Calculated properties

Q: What does r²SCAN+U give for spinel ZnFeCrO4 (Imma, orthorhombic) (at 600 K)?
A: The ω at 50% κph accumulation is 67 cm-1 and the ω at 90% κph accumulation is 205 cm-1.

Q: What does r²SCAN give for Zn2Ge3O8 (C2/m, monoclinic) (at 300 K)?
A: The ω at 50% κph accumulation is 67 cm-1 and the ω at 90% κph accumulation is 191 cm-1.

Q: What does r²SCAN give for LaNbO4 (lanthanum niobate) (I4_1/a, tetragonal) (at 300 K)?
A: The ω at 50% κph accumulation is 57 cm-1 and the ω at 90% κph accumulation is 287 cm-1.

Q: What does r²SCAN give for SrAlIO6 (P-31c, trigonal) (at 300 K)?
A: The ω at 50% κph accumulation is 76 cm-1 and the ω at 90% κph accumulation is 186 cm-1.